Simulation summary

PdNi2Au3Sn6 (space group P-3m1)
functional: r2SCAN
ΔH_f: -0.24 eV atom⁻¹